Computed values

| Compound | Symmetry | Case | Method | Result |
|---|---|---|---|---|
| Mg2Zn5Te7 | Imm2 | neutral Mg vacancy, 28-atom cell, from the pure elements | r²SCAN+D3(BJ)-ATM | formation energy 3.82 eV |
| NiAs-type AlAs | P63/mmc | Hf substituting for Al, 1 in 18 | GGA-PBEsol | substitution energy E_sub -1.18 eV |
| ScAlN2 | P4/nmm | (110) surface, 10.8 Å film | r²SCAN | IP 3.85 eV |
| ordered Sn0.1Si0.9 | I-4, #82 | Si_Sn^0, 40-atom cell | M11 | calculated largest energy gap near the Fermi level 5.457 eV; calculated E_LUMO − E_HOMO 5.457 eV |